Task: estimate the r²SCAN-D4//PBE0-D3(BJ) result for the gas-phase reaction WF5 + SiH4 → WHF4 + SiH3F (remark: not checked against measurements).
Answer: ΔH^‡ at 298 K for one step, referenced to isolated reactants 27.5 kJ mol⁻¹

Q: What does r²SCAN-D4//ωB97X-D3(BJ) give for the vapor-phase conversion of SiHCl3 and BCl3 into SiCl4 and BHCl2 by exchange of ligands (remark: not checked against measurements)?
A: The enthalpy of activation at 298 K (singlet pathway, from separated reactants) is 107.0 kJ mol⁻¹.

Task: estimate the CCSD(T)//PBE0-D3(BJ) result for the gas-phase reaction Sn(tBu)(NMe2)3 + HF → SnF(NMe2)3 + isobutane (remark: not checked against measurements; the barrier from the reactants' complex may be much higher).
Answer: ΔH^‡ at 298 K for one step, referenced to isolated reactants 111.5 kJ mol⁻¹

Task: estimate the optB88-vdW//PBE0-D3(BJ) result for the gas-phase reaction AlCpI2 → AlCp + I2 (remark: the same calculation in ωB97M-V missed its lab check on main-group barriers; the saddle lies below the separated products; a bond opens before this saddle, over an unknown barrier).
Answer: activation enthalpy at 298 K (one step) 229.7 kJ mol⁻¹

Task: estimate the r²SCAN-D4//ωB97X-D3(BJ) result for Ga(CH3)3 + HI → Ga(CH3)2I + CH4 (gas-phase protonolysis) (remark: the same calculation in ωB97M-V missed its lab check on activation energies).
Answer: enthalpy of activation at 298 K (singlet pathway, from separated reactants) -5.1 kJ mol⁻¹

Q: What does PBE0-D3(BJ) give for the gas-phase reaction Y(MeCp)3 + NH3 → Y(MeCp)2(NH2) + MeCpH (remark: not checked against measurements; the saddle lies below the separated products; the barrier from the reactants' complex may be much higher)?
A: The ΔH^‡ at 298 K for one step, referenced to isolated reactants is 48.1 kJ mol⁻¹ and the S(TS) − ΣS(separated reactants) at 298 K and 1 bar, one step is -140 J/(mol K).

Task: estimate the ωB97M-V//PBE0-D3(BJ) result for the gas-phase reaction Zr(OMe)3(OiPr) → Zr(OH)(OMe)3 + propene (remark: not checked against measurements).
Answer: enthalpy of activation at 298 K (one step) 267.5 kJ mol⁻¹, Δ‡G (one step, 298 K, 1 bar) 266 kJ mol⁻¹, Δ‡G (one step, 500 K, 1 bar) 265 kJ mol⁻¹ and Δ‡G (one step, 700 K, 1 bar) 264 kJ mol⁻¹

Task: estimate the ωB97M-V//ωB97X-D3(BJ) result for the silyl-transfer reaction TiCl4 + SiHCl3 → Ti(SiCl3)Cl3 + HCl in the gas phase (remark: not checked against measurements).
Answer: enthalpy of activation at 298 K (singlet pathway, from separated reactants) 204.5 kJ mol⁻¹

Task: estimate the PW6B95-D3(BJ)//ωB97X-D3(BJ) result for SiH2Cl2 + HI → SiH2ClI + HCl (gas-phase protonolysis) (remark: the same calculation in ωB97M-V missed its lab check on activation energies).
Answer: enthalpy of activation at 298 K (singlet pathway, from separated reactants) 143.9 kJ mol⁻¹

Q: What does ωB97M(2)//PBE0-D3(BJ) give for the gas-phase reaction ZrI4 + NH3 → ZrI3(NH2) + HI (remark: not checked against measurements; the barrier from the reactants' complex may be much higher)?
A: The ΔH^‡ at 298 K for one step, referenced to isolated reactants is 83.9 kJ mol⁻¹.

Task: estimate the PBE0-D3(BJ) result for the gas-phase reaction In(OEt)3 + H2O → In(OH)(OEt)2 + EtOH (remark: not checked against measurements; the saddle lies below the separated products; the reactants first form a complex; the barrier from the reactants' complex may be much higher).
Answer: ΔH^‡ at 298 K for one step, referenced to isolated reactants -56.8 kJ mol⁻¹ and S(TS) − ΣS(separated reactants) at 298 K and 1 bar, one step -159 J/(mol K)

Q: What does PBE0-D3(BJ)//ωB97X-D3(BJ) give for the gas-phase reaction MoO2Br2 + HOSiH2OSiH2OH → MoO(OSiH2OSiH2OH)(OH)Br2 (second reactant: a molecular model of a pair of neighbouring silanols; surface modeled: silica) (remark: not checked against measurements; a proton relay through the neighboring OH wasn't searched, and can be far lower; another of the model's groups binds in the highest saddle, which may lie too low)?
A: The enthalpy of activation at 298 K (singlet pathway, from separated reactants) is 29.7 kJ mol⁻¹.

Task: estimate the ωB97M-V//ωB97X-D3(BJ) result for the gas-phase oxidative addition Ir(EtCp) + CH3OH → IrH(CH3O)(EtCp) (remark: this method missed its lab check on activation energies; strong spin-orbit coupling is left out).
Answer: enthalpy of activation at 298 K (triplet pathway, from separated reactants) -32.3 kJ mol⁻¹

Task: estimate the ωB97M(2)//PBE0-D3(BJ) result for the gas-phase reaction Al(CH3CH(CH2)CH3)2Cl → Al(CH3CH(CH2)CH3)(CH3)Cl + CH3CHCH2 (remark: the same calculation in ωB97M-V missed its lab check on main-group barriers).
Answer: activation enthalpy at 298 K (one step) 155.1 kJ mol⁻¹

Task: estimate the PBE0-D3(BJ) result for the gas-phase reaction GeMe3(iBu) → GeHMe3 + Me2C=CH2 (remark: not checked against measurements).
Answer: enthalpy of activation at 298 K (one step) 345.3 kJ mol⁻¹ and molar entropy of activation for one step at 298 K and 1 bar -9 J/(mol K)

Task: estimate the r²SCAN-D4//ωB97X-D3(BJ) result for the protonolysis reaction NbF5 + (CH3)3CNH2 → Nb((CH3)3CNH)F4 + HF in the gas phase (remark: the same calculation in ωB97M-V missed its lab check on activation energies; the saddle lies below the separated products).
Answer: enthalpy of activation at 298 K (singlet pathway, from separated reactants) 36.8 kJ mol⁻¹

Q: What does PBE0-D3(BJ) give for the gas-phase reaction SiF3(NHiPr) → SiHF3 + HN=CMe2 (remark: not checked against measurements)?
A: The enthalpy of activation at 298 K (one step) is 278.5 kJ mol⁻¹ and the molar entropy of activation for one step at 298 K and 1 bar is -13 J/(mol K).

Task: estimate the PBE0-D3(BJ) result for the gas-phase reaction Rh(thd)3 + H2 → RhH(thd)2 + Hthd (thd: 2,2,6,6-tetramethyl-3,5-heptanedionato) (remark: not checked against measurements; oxidative addition wasn't searched).
Answer: ΔH^‡ at 298 K for one step, referenced to isolated reactants 157.6 kJ mol⁻¹ and S(TS) − ΣS(separated reactants) at 298 K and 1 bar, one step -98 J/(mol K)

Task: estimate the CCSD(T)//PBE0-D3(BJ) result for the gas-phase reaction Mg(OEt)2 → Mg(OH)(OEt) + C2H4 (remark: not checked against measurements).
Answer: enthalpy of activation at 298 K (one step) 261.4 kJ mol⁻¹

Task: estimate the rev-vdW-DF2//PBE0-D3(BJ) result for the gas-phase reaction Al(CH2CHCH2)(CH3)2 → AlH(CH3)2 + CH2CCH2 (remark: the same calculation in ωB97M-V missed its lab check on main-group barriers; the saddle lies below the separated products; a bond opens before this saddle, over an unknown barrier).
Answer: activation enthalpy at 298 K (one step) 161.1 kJ mol⁻¹

Q: What does CCSD(T)//PBE0-D3(BJ) give for the gas-phase reaction InH2(OEt) → InH + EtOH (remark: not checked against measurements)?
A: The enthalpy of activation at 298 K (one step) is 177.0 kJ mol⁻¹.

Task: estimate the CCSD(T)//PBE0-D3(BJ) result for the gas-phase reaction SbH3 + H2O → SbH2(OH) + H2 (remark: not checked against measurements; the barrier from the reactants' complex may be much higher).
Answer: ΔH^‡ at 298 K for one step, referenced to isolated reactants 181.0 kJ mol⁻¹

Task: estimate the r²SCAN-D4//PBE0-D3(BJ) result for the gas-phase reaction Ti(OtBu)4 + H2O → Ti(OH)(OtBu)3 + tBuOH (remark: not checked against measurements; the saddle lies below the separated products; the barrier from the reactants' complex may be much higher).
Answer: ΔH^‡ at 298 K for one step, referenced to isolated reactants 14.0 kJ mol⁻¹

Task: estimate the CCSD(T)//PBE0-D3(BJ) result for the gas-phase reaction Hf(tBu)(OMe)3 → HfH(OMe)3 + Me2C=CH2 (remark: not checked against measurements).
Answer: enthalpy of activation at 298 K (one step) 154.0 kJ mol⁻¹